First-principles data

With PBE, we obtain for I replacing S (IS) (next to 2 Hf and 1 Te) in a sheet of Hf₂Te₃S₃ (1/12 substitution) a density of states N(E) averaged over approximately EF ± 0.4 eV of 0.205 states/eV per atom.

With r²SCAN, we obtain for P replacing Si (PSi) (site 5 of 7) in Sn₂Ge₃Si₇ (P3m1, #156) (1/21 substitution) a density of states N(E) averaged over approximately EF ± 0.4 eV of 0.137 states/eV per atom.

With PBE, we obtain for W substituting for Ta (6-fold site) in Ta3AlC2 (P63/mmc) (5.56% W) a density of states N(E) averaged over approximately EF ± 0.4 eV of 0.223 states/eV per atom.

Calculations on Ag replacing Pd (AgPd) in B2 LiPd (1/16 substitution) with PBEsol yield a density of states N(E) averaged over approximately EF ± 0.4 eV of 0.296 states/eV per atom.

With PW91, we obtain for Ti₃Ta₃Ru₄Cu₂ (P3̄m1, #164) a density of states N(E) averaged over approximately EF ± 0.4 eV of 0.616 states/eV per atom.

With PBE, we obtain for a neutral vacant Ti site (VTi) (site 2 of 2) in Ti₃WC₂ (Ima2, #46) (periodic cell with 24 atoms) a density of states N(E) averaged over approximately EF ± 0.4 eV of 0.600 states/eV per atom.

Calculations on a neutral vacant W site (VW) in NbWSe₄ (P6̄m2, #187) (periodic cell with 24 atoms) with LDA yield a density of states N(E) averaged over approximately EF ± 0.4 eV of 0.724 states/eV per atom.

With r2SCAN+SOC, we obtain for Hf2V2GeSi (P4mm) a density of states N(E) averaged over approximately EF ± 0.4 eV of 0.423 states/eV per atom.

With PW91, we obtain for W substituting for Ti in Hf2TiCN2 (I4mm) (1 in 5) a density of states N(E) averaged over approximately EF ± 0.4 eV of 0.310 states/eV per atom.

With LDA, we obtain for a neutral vacant Zr site (VZr) in ZrCo₂ (Fd3̄m, #227) (periodic cell with 24 atoms) a density of states N(E) averaged over approximately EF ± 0.4 eV of 1.326 states/eV per atom.

With PW91, we obtain for Pt4Al3Ge (R3) a density of states N(E) averaged over approximately EF ± 0.4 eV of 0.234 states/eV per atom.

Calculations on a neutral vacant Hf site (VHf) in C15 HfZn₂ (periodic cell with 24 atoms) with PBEsol (remark: doubtful) yield a density of states N(E) averaged over approximately EF ± 0.4 eV of 0.697 states/eV per atom.

With LDA, we obtain for MoSi₄C₅ (P3m1, #156) (remark: doubtful: the average over energy may be far from the value at the Fermi level itself, and can even change the other way) a density of states N(E) averaged over approximately EF ± 0.4 eV of 0.235 states/eV per atom.

With r²SCAN, we obtain for ZrTiNb₂B₈ (Cmmm, #65) a density of states N(E) averaged over approximately EF ± 0.4 eV of 0.248 states/eV per atom and an energy relative to the composition-weighted average of ZrNb₃B₈ and ZrTi₃B₈ in their P6/mmm forms of -8.829 meV per atom.

Calculations on Br replacing Te (BrTe) (site 3 of 8) in ZrMo₃Te₈ (Pm, #6) (1/16 substitution) with rVV10 yield a density of states N(E) averaged over approximately EF ± 0.4 eV of 0.591 states/eV per atom.

Calculations on Nb₃WS₅Te₃ (Cm, #8) with PBE+D3(BJ) (remark: doubtful) yield a density of states N(E) averaged over approximately EF ± 0.4 eV of 0.579 states/eV per atom.

Calculations on Th₂Ga (I4/mcm, #140) with r²SCAN yield a density of states N(E) averaged over approximately EF ± 0.4 eV of 0.982 states/eV per atom.

Calculations on N replacing O (NO) (site 1 of 3) in BaSrTa₂O₆ (P4/mmm, #123) (1/24 substitution) with r2SCAN+D3(BJ) yield a density of states N(E) averaged over approximately EF ± 0.4 eV of 0.225 states/eV per atom.

Calculations on W substituting for Ta in TaNb2N3 (Amm2) (11.1% W) with r²SCAN yield a density of states N(E) averaged over approximately EF ± 0.4 eV of 0.066 states/eV per atom.

Calculations on a neutral Ir vacancy in TiIrSi2 (P21/m) (32-atom cell) with PBEsol yield a density of states N(E) averaged over approximately EF ± 0.4 eV of 0.514 states/eV per atom.

Calculations on B substituting for C in Ti2CSn MAX phase (P63/mmc) (under +1.6% of biaxial strain in the (0001) plane (on the ordered crystal's own axes), 25% B) with PBEsol yield a density of states N(E) averaged over approximately EF ± 0.4 eV of 0.448 states/eV per atom.

With PBEsol, we obtain for neutral Ni on the Th site (NiTh) (18-fold site) in Th₂Ni₁₇ (P6₃/mmc, #194) (periodic cell with 38 atoms) a density of states N(E) averaged over approximately EF ± 0.4 eV of 1.499 states/eV per atom, a spin polarization ratio near the Fermi energy of -43.01 %, a net magnetic moment of the simulation cell (spin only) of 13.55 μB and a highest spin magnetic moment among all atomic sites of 0.598 μB.

With LDA, we obtain for a 2D sheet of Nb₂TeSSe₂ a density of states N(E) averaged over approximately EF ± 0.4 eV of 0.537 states/eV per atom.

Calculations on Ta replacing Sc (TaSc) in B2 ScAl (1/16 substitution) with LAK yield a density of states N(E) averaged over approximately EF ± 0.4 eV of 0.482 states/eV per atom.

With PBEsol, we obtain for B replacing P (BP) in WP (P6̄m2, #187) (1/18 substitution) a density of states N(E) averaged over approximately EF ± 0.4 eV of 0.396 states/eV per atom.

With PBE, we obtain for PdCuSi₃Ge (R3m, #160) a density of states N(E) averaged over approximately EF ± 0.4 eV of 0.325 states/eV per atom.

With PBE, we obtain for Sr replacing La (SrLa) in LaHg₂ (P6/mmm, #191) (biaxial ε∥ = -3% on (0001), doping level 1/12) a density of states N(E) averaged over approximately EF ± 0.4 eV of 0.802 states/eV per atom.

With r2SCAN+SOC, we obtain for neutral W on the Ti site (WTi) in TiW₂B₆ (R3̄m, #166) (periodic cell with 36 atoms) a density of states N(E) averaged over approximately EF ± 0.4 eV of 0.368 states/eV per atom.

With PBEsol, we obtain for a neutral vacant Ag site (VAg) in PtAg₃ (Pm3̄m, #221) (periodic cell with 32 atoms) a density of states N(E) averaged over approximately EF ± 0.4 eV of 0.348 states/eV per atom.

Calculations on Ca substituting for Y in La3Y (P63/mmc) (1 in 6) with PBE yield a density of states N(E) averaged over approximately EF ± 0.4 eV of 1.758 states/eV per atom.

With r²SCAN, we obtain for Ta₅NbN₃ (Cm, #8) a density of states N(E) averaged over approximately EF ± 0.4 eV of 0.345 states/eV per atom.

Calculations on a neutral In vacancy in Ag6ZnIn (P4/mmm) (32-atom cell) with PBEsol yield a density of states N(E) averaged over approximately EF ± 0.4 eV of 0.294 states/eV per atom.